First-principles data

When O vacancy in amorphous In–Si–Zn–O with a cation ratio In:Si:Zn of 3:1:2 (E_F at the CBM, referenced to ½O2) is calculated with HSE06 (remark: a learned potential made the glass; not checked against measurements; some of its traps are shallow in r2SCAN, and may ionise in a larger cell), the standard deviation over sites of the formation energy (charge 0) is 0.72 eV.
We ran HSE06 on V_O defect in amorphous In-Ge oxide, In/Ge = 5/1 (E_F at the CBM, referenced to ½O2) (remark: a learned potential made the glass; not checked against measurements; some of its traps are shallow in r2SCAN, and may ionise in a larger cell; at some sites another trap is over 1 eV lower) and found that its standard deviation over sites of the formation energy (charge 0) is 0.39 eV.
When N-doped amorphous Ga-Zn-O (one N_O, Ga:Zn = 1:1) (E_F = E_CBM, μ referenced to ½N2 and ½O2) is calculated with DD-PBE0 (remark: a learned potential made the glass; not checked against measurements, and a related check on crystals missed; a single hole may be bound too weakly), the standard deviation over sites of the formation energy (charge 0) is 0.19 eV.
When N on O's site in amorphous Ga-Zn oxide (Ga:Zn = 1:2) (Fermi level at the conduction band minimum, against ½N2 and ½O2) is calculated with DD-PBE0 (remark: a learned potential made the glass; not checked against measurements, and a related check on crystals missed), the standard deviation over sites of the formation energy (charge +1) is 0.49 eV and the standard deviation over sites of the formation energy (charge -1) is 0.35 eV.